tetragonal P42/nmc HfO$_2$ with Y substituting 12.5% of the cation sites and charge-compensating vacancies on 3.12% of the O sites, fully relaxed, single Hf$_{28}$Y$_4$O$_{62}$ SQS
functional: HSE06 on r2SCAN+rVV10 geometries
remark: not checked against measurements; the tetragonal cell is distorted, and is tetragonal only on average
highest filled level relative to the polar Pca21 phase's (aligned at the anions): 0.00 eV
lowest empty level relative to the polar Pca21 phase's (aligned at the anions): 0.61 eV

a-Si$_3$N$_4$ with 4.3 NH$_2$/nm² and 4.3 NH/nm², reaction Mo(CO)6 → Mo(CO)5* + CO at a full inhibitor layer of benzotriazole (bound by benzotriazole + NH2* → C6H4N3* + NH3; 3.4 per nm²), surface cell area 1.16 nm²
functional: r2SCAN+rVV10
remark: not checked against measurements; its edge-sharing tetrahedra may be unusually reactive; one patch of a glass that a learned potential made; the slab has a lower form
reaction energy (from the separated reactants to the adsorbed products): 1.19 eV
reaction energy (from the separated reactants to the separated products): 1.30 eV

In-Ga-Zn oxide (amorphous, 3:2:1 metal atomic ratio), Zn atom (bonded to 4 O; 3.73 Å from the defect) at an O vacancy (charge 0; the missing O was bonded to 2 In, 1 Ga and 1 Zn; nearest metals Zn at 1.7 Å, Ga at 1.7 Å, In at 2.6 Å, In at 3.0 Å and In at 3.7 Å)
functional: HSE06 on r2SCAN geometries
remark: such values missed their lab check; a learned potential made the glass
quadrupole coupling C_Q of ⁶⁷Zn: 35.5 MHz

MgCl$_2$(10$\bar{1}$4), reaction Mg* + 2 Cl* + 2 H(Me2amd)(g) → Mg vacancy + Mg(Me2amd)2(g) + 2 HCl(g) (Me2amd = N,N'-dimethylacetamidinate) at a top Mg atom (originally bonded to 5 Cl), 1.56 nm² supercell
functional: ωB97M-V//r2SCAN+rVV10
remark: r2SCAN+rVV10 missed its lab check on which materials etch
overall reaction energy per atom removed: 4.04 eV